Simulation summary

| crystal | symmetry | case | theory | remark | result |
|---|---|---|---|---|---|
| Co<sub>2</sub>FeScSb<sub>2</sub> | Pmn2<sub>1</sub> | (010) facet, 8.2 Å thick | HISS | - | DOS near E<sub>F</sub> (about ±0.2 eV) 0.182 states/eV per atom; spin polarization near the Fermi level 23.42 %; maximum site-projected spin moment 3.337 Bohr magnetons |
| potassium titanium sulfide (K2TiS3) | C2/c | Hf_Ti, 1-in-4 replacement | DFT-PBEsol | - | calculated widest band gap in the vicinity of the Fermi level 1.163 eV; calculated E<sub>gap</sub> (HOMO-LUMO) 1.163 eV |
| ZnCd<sub>2</sub>MgS<sub>4</sub> | R3m | (11-20) facet, 8.0 Å thick | DFT-PBEsol | - | calculated energy band gap 2.14 eV |
| InScY<sub>2</sub>N<sub>4</sub> | Pmm2 | (100) facet, 11.9 Å thick | HSEsol | - | EA 1.98 eV |
| Ti<sub>2</sub>ZrScP<sub>2</sub> | I4mm | Cl-for-P substitution (next to 4 Sc, 4 Ti and 1 Zr), substituted fraction x = 1/10 | DFT (r2SCAN) | - | DOS near E<sub>F</sub> (about ±0.4 eV) 0.615 states/eV per atom |
| Y<sub>8</sub>SiBi<sub>3</sub>Te<sub>4</sub> | R-3m | neutral vacancy on the Te sublattice (site 1 of 2), supercell size: 32 atoms | DFT-PBEsol | - | DOS near E<sub>F</sub> (about ±0.4 eV) 0.449 states/eV per atom |
| skutterudite Pt<sub>4</sub>LaGe<sub>12</sub> | - | neutral interstitial Ge, 34-site supercell, all Δμ = 0 relative to the elemental phases | r2SCAN+SOC | doubtful: it includes the strain energy of another functional's geometry | defect formation enthalpy ΔH<sub>f</sub> 1.34 eV |
| C54-TiSi<sub>2</sub> | - | vanadium-for-Ti substitution, substituted fraction x = 1/12 | DFT-PBEsol | - | ΔE<sub>sub</sub> 0.29 eV |